Simulation summary

compound  space group  system  functional  remark  energy of formation [eV]
RhCo4Ga5  P4/mmm  neutral rhodium-site vacancy, vs. pure elements, 40 atoms/cell  r2SCAN  -  1.31
Ba4Sb3  I-43d  neutral barium-site vacancy, 28-atom cell, Ba-rich growth conditions  optB88-vdW  doubtful: it includes the strain energy of another functional's geometry  3.66
ordered Sc0.4In0.6N  R3m  neutral indium-site vacancy (site 1 of 3), vs. pure elements, 30 atoms/cell  LDA  doubtful: it includes the strain energy of another functional's geometry  6.77
V3W  P4/mmm  neutral vanadium on the tungsten site, 32-atom cell, W-rich growth conditions  r2SCAN+SOC  -  0.17
ordered ZnS0.75Te0.25  P-4m2  neutral sulfur-site vacancy (site 2 of 2), vs. pure elements, 32 atoms/cell  MACE-MPA-0 (machine-learned potential)  -  3.61
Sc2ZrNiCu2Al3  Amm2  neutral carbon interstitial, vs. pure elements, 36 atoms/cell  r2SCAN+rVV10+SOC  doubtful: it includes the strain energy of another functional's geometry  0.08
ordered SrZr0.5Ti0.5O3  C2/m  neutral titanium on the strontium site, vs. pure elements, 30 atoms/cell  TM  doubtful: it includes the strain energy of another functional's geometry  3.57
HfNb2VN4  P3m1  neutral niobium-site vacancy (site 1 of 2), vs. pure elements, 32 atoms/cell  PBEsol  -  3.34